Calculated properties

hybrid DFT (HSE06) predicts that SrNd2Al2O7 in I4/mmm (remark: 4f levels left out) has a theoretical energy gap of 4.72 eV.
r2SCAN, Reuss's bound at 300 K predicts that Rh3CdB in Pm-3m has a Reuss bulk modulus KR at room temperature (r2SCAN) of 192.2 GPa.